With AM05, we obtain for a free-standing 2D crystal of Sc2SeTe2 (remark: doubtful) an electron affinity of 4.67 eV.
Calculations on a free-standing 2D crystal of gallium monotelluride (on the lattice of GaSe) with HSE06 yield an electron affinity of 3.40 eV.
With PBEsol, we obtain for a free-standing 2D crystal of ScAsSe2Te (remark: doubtful) an electron affinity of 5.10 eV.
With PBE, we obtain for a free-standing 2D crystal of WSeTe (-1% biaxial strain in its plane) (remark: doubtful) an electron affinity of 3.82 eV.
With WC, we obtain for a free-standing 2D crystal of tin(II) oxide (+4% uniaxial strain in its plane, at right angles to a shortest lattice vector) an electron affinity of 3.03 eV.
With PBE, we obtain for a free-standing 2D crystal of In2SeS (-1.2% biaxial strain in its plane) (remark: doubtful) an electron affinity of 4.80 eV.
With LDA, we obtain for a sheet of GeSe an electron affinity of 3.53 eV.
Calculations on a free-standing 2D crystal of ZnGeBr6 with LDA yield an electron affinity of 5.54 eV.
With r2SCAN, we obtain for a free-standing 2D crystal of MgCdBr4 (magnesium cadmium bromide) an electron affinity of 3.46 eV.
With r2SCAN+rVV10, we obtain for a free-standing 2D crystal of WMoS4 (tungsten molybdenum sulfide) an electron affinity of 4.23 eV.
Calculations on a sheet of Hf4S3Te3Se2 (+2% biaxial strain in its plane) with LAK yield an electron affinity of 4.78 eV.
With WC, we obtain for a free-standing 2D crystal of Hf3ZrSe8 (hafnium zirconium selenide) (+1.5% biaxial strain in its plane) an electron affinity of 5.11 eV.
With PBE, we obtain for a sheet of MoSTe (remark: doubtful) an electron affinity of 4.82 eV.
With MS2, we obtain for a free-standing 2D crystal of hafnium(IV) sulfide (+0.75% biaxial strain in its plane) an electron affinity of 5.09 eV.
Calculations on a free-standing 2D crystal of calcium dichloride (-3% uniaxial strain in its plane, at right angles to a shortest lattice vector) with HSE06@PBE yield an electron affinity of 1.70 eV.
With PBE, we obtain for a free-standing 2D crystal of Sb4Se3S3 (remark: doubtful) an electron affinity of 3.81 eV.
Calculations on a free-standing 2D crystal of Mo3WS8 (molybdenum tungsten sulfide) with PBE yield an electron affinity of 4.18 eV.
Calculations on a free-standing 2D crystal of Al2TeSe with PBEsol+D3(BJ) yield an electron affinity of 3.78 eV.
With BLYP, we obtain for a free-standing 2D crystal of As2SeTe2 (on the lattice of Sb2SeTe2) an electron affinity of 4.82 eV.
With rSCAN, we obtain for a sheet of GeSb2SeTe3 (remark: doubtful) an electron affinity of 4.88 eV.
With PBEsol, we obtain for a free-standing 2D crystal of SnZrF6 (tin zirconium fluoride) (-0.5% biaxial strain in its plane) an electron affinity of 2.01 eV.
Calculations on a free-standing 2D crystal of In8Te4Se3S (+3% biaxial strain in its plane) with PBE0@PBE (remark: doubtful) yield an electron affinity of 3.88 eV.
With r2SCAN, we obtain for a free-standing 2D crystal of PbIn2Te4 (lead indium telluride) an electron affinity of 5.34 eV.
Calculations on a sheet of MoS2 (+0.5% uniaxial strain along a shortest lattice vector) with LDA yield an electron affinity of 4.19 eV.